Simulation summary

crystal & case & theory & remark & segregation energy from a substitutional site in bulk MoSi2 (negative if bound) (most stable site) [eV] \\
\hline
Cl substitution for Si at the (114)[1-10] symmetric tilt GB in C11b-type MoSi$_{2}$ & one solute atom per 0.81 nm² & RPBE & not checked against measurements & -1.81 \\